Computed values

SevenNet-0 (machine-learned potential) predicts that Ti4Mn2FePd (space group I-4m2) has a formation energy referenced to the P4/mmm phases of Ti4Mn3Pd and Ti4Fe3Pd of -21.02 meV atom⁻¹.